CoZrGe(201) (Pnma) was studied in DFT-r2SCAN, where its work function Φ equals 3.85 eV.
Within DFT-r2SCAN, CuBaP(10-11) (P63/mmc) is found to have a work function Φ of 2.01 eV.
Within DFT-r2SCAN, Be3Ta2(010) (Cmcm) is found to have a work function Φ of 5.04 eV.
Within DFT-r2SCAN, Zr8C3N2(221) (C2/m) is found to have a work function Φ of 3.42 eV.
SnTi3N2(10-10) (P63/mmc) was studied in DFT-r2SCAN, where its work function Φ equals 3.35 eV.
CuTa(103) (P4/nmm) was studied in r2SCAN+rVV10, where its work function Φ equals 4.46 eV.
Within DFT-r2SCAN, Co15Mn2Y2(10-11) (R-3m) is found to have a work function Φ of 3.85 eV.
Nb5Ta2Ti4(012) (P-1) was studied in DFT-r2SCAN, where its work function Φ equals 4.24 eV.
Within DFT-PBEsol, Pb3Sc5(10-12) (P63/mcm) is found to have a work function Φ of 3.85 eV.
The (100) surface of Er4Sb3Se (I4/mmm) was studied in r2SCAN+rVV10, where its work function Φ equals 3.59 eV.
Within DFT-r2SCAN, the (100) surface of NiRu5Al6 (Immm) (no spin) is found to have a work function Φ of 4.77 eV.
Within DFT-r2SCAN, the (001) surface of SmTiGe (I4/mmm) is found to have a work function Φ of 2.31 eV.
Within r2SCAN+rVV10, SnTlTe2(0001) (P-3m1) is found to have a work function Φ of 3.84 eV.
Within DFT-r2SCAN, the (102) surface of Ba2O (P4/nmm) is found to have a work function Φ of 2.14 eV.
full-Heusler SnTiNi2(331) (ISPIN = 1) was studied in DFT-PBEsol, where its work function Φ equals 4.55 eV.
Al5Pd2Ac(103) (Immm) was studied in DFT-r2SCAN, where its work function Φ equals 3.93 eV.
GaCu2Ca2(001) (Immm) was studied in DFT-r2SCAN, where its work function Φ equals 2.13 eV.
Within DFT-PBEsol, Hg2Ti4N(100) (Fd-3m) is found to have a work function Φ of 3.98 eV.
AlW2(01-12) (P-3m1) was studied in DFT-r2SCAN, where its work function Φ equals 4.48 eV.
Within DFT-r2SCAN, Al5GaFe6(010) (C2/m) is found to have a work function Φ of 4.56 eV.
AlReSc(001) (Cmcm) was studied in DFT-r2SCAN, where its work function Φ equals 3.65 eV.
Ti4O5(130) (I4/m) was studied in DFT-PBEsol, where its work function Φ equals 2.44 eV.
Sn2GaNi3(10-11) (P6/mmm) (ISPIN = 1) was studied in DFT-r2SCAN, where its work function Φ equals 4.56 eV.
Within r2SCAN+rVV10, ScLiSb(001) (P4/nmm) is found to have a work function Φ of 3.13 eV.